Formula  System  Theory  Remark  ⁸⁹Y isotropic hyperfine coupling constant [MHz]  Anisotropic ⁸⁹Y hyperfine parameter b (A∥ = a + 2b) [MHz]
C-type yttrium sesquioxide  complex of the oxygen vacancy and the oxygen vacancy, charge -1, spin 1/2, about C2 symmetry, nucleus: Y with 5 O at 2.23 to 2.33 Å, 3.56 Å from the atom with the most spin, mean of 2 alike  r2SCAN on HSE06 geometries  hardly checked against measurements for such a metal; the orbital term is left out, and may be large; the isotropic part lacks core polarization  3.99  0.62